{"compound": "AgInGa2As2S2", "space_group": "Pmm2, #25", "method": "HSE06", "calculated direct band gap [eV]": 0.93, "calculated band-gap energy (incl. SOC) [eV]": 0.91, "ρ [g cm⁻³]": 5.02, "decomposition energy ΔEd (compound minus competing phases) [meV per atom]": 31}
{"compound": "GaAl2Sb3", "space_group": "Cc", "method": "HSE06", "calculated direct band gap [eV]": 1.58}
{"compound": "Ca2NiPdO6 (calcium nickel palladium oxide)", "space_group": "C2/m, #12", "method": "r2SCAN", "calculated direct band gap [eV]": 0.73}
{"compound": "CuPt-type In0.5Al0.5P", "method": "r2SCAN", "calculated direct band gap [eV]": 2.08, "lab value": "In0.5Al0.5P (alloy, F-43m): smallest direct gap = 2.61 eV (film, 6e+17 carriers per cm³, p-type cladding layer in laser structure, photoreflectance)"}
{"compound": "8H-SiC", "space_group": "P63mc", "method": "HSE06", "calculated direct band gap [eV]": 4.44, "lab value": "SiC (3C, F-43m): smallest direct gap = 5.8 eV (X5v-X1c critical point transition, assigned with band calculation, reflectivity)"}
{"compound": "Cs4In2BiSb3", "space_group": "Cmcm", "method": "HSE06", "calculated direct band gap [eV]": 1.10, "calculated band-gap energy (incl. SOC) [eV]": 1.07}
{"compound": "AgCrS2 (silver chromium sulfide)", "space_group": "R3m, #160", "method": "r2SCAN", "calculated direct band gap [eV]": 1.72}
{"compound": "AgFePtO4", "space_group": "P2/m", "method": "r2SCAN+U", "calculated direct band gap [eV]": 1.47}
{"compound": "LiZr3TaN6 (lithium zirconium tantalum nitride)", "space_group": "C2, #5", "method": "PBEsol", "calculated direct band gap [eV]": 0.72}
{"compound": "ScGa3HO5", "space_group": "C2/m, #12", "method": "HSE06", "calculated direct band gap [eV]": 4.41, "ρ [g cm⁻³]": 4.06, "decomposition energy ΔEd (compound minus competing phases) [meV per atom]": 38}
{"compound": "ZnInON", "space_group": "Pca2_1, #29", "method": "HSE06", "calculated direct band gap [eV]": 1.34}
{"compound": "Y2O2Te", "space_group": "P-3m1", "method": "HSE06", "calculated direct band gap [eV]": 1.62, "calculated band-gap energy (incl. SOC) [eV]": 1.19}
{"compound": "(C2H6)(CH4)(HCl)2(PCl2F)", "space_group": "P-1, #2", "method": "HSE06", "calculated direct band gap [eV]": 5.92}
{"compound": "Li2CdSiTe4", "space_group": "I-4, #82", "method": "HSE06", "calculated direct band gap [eV]": 2.57}
{"compound": "CuCrTiS4 (copper chromium titanium sulfide)", "space_group": "P4_122, #91", "method": "HSE06", "calculated direct band gap [eV]": 0.62}
{"compound": "NaBaAsTe3", "space_group": "P-3, #147", "method": "r2SCAN+D3", "calculated direct band gap [eV]": 1.69}